Simulation summary

At the vdW-DF2 level, NaCaScF6 (P3) shows a V/N of 12.0 Å³/atom.